Calculated properties

Calculations on the (11-20) surface of Ga2Al3As4Sb (R3m) (4.1 Å film) with GGA-PBE yield a surface energy γ of 0.46 J/m^2.
Calculations on chalcopyrite magnesium silicon diphosphide(110) surface (12.2 Å slab) with MACE-MPA-0 (machine-learned potential) yield a surface energy γ of 0.87 J/m^2.